{"formula": "B-tantalum pentoxide", "case": "Ce on the Ta site", "xc": "DD-RSH-CAM", "Ce–O nearest-neighbour bond length for charge +1 [Å]": 2.04, "Ce dopant offset from the lattice site at q = +1 [Å]": 0.41, "Ce–O nearest-neighbour bond length for charge -1 [Å]": 2.03, "Ce dopant offset from the lattice site at q = -1 [Å]": 0.13, "Ce–O nearest-neighbour bond length for charge -2 [Å]": 2.17, "Ce dopant offset from the lattice site at q = -2 [Å]": 0.22}